α-quartz SiO2(10-10) with 7.6 vicinal silanols per nm², etch step (*O)3SiF + HF(g) + H2O(g) → (*O)2SiF2 + *OH + H2O(g) (HF breaking the Si-O back bond, with H2O as the proton's relay), 1.31 nm² cell | ωB97M-V//r2SCAN+rVV10 with a CCSD(T) cluster correction (remark: r2SCAN+rVV10 missed its lab check on barriers; a higher saddle may lie on the way; a lower path may exist; the reference surface relaxed to a lower form) | activation energy from the adsorbed state 1.82 eV | relative energy of the transition state, with the separated reactants as zero 0.61 eV | barrier for the reverse step, starting from the adsorbed products 0.91 eV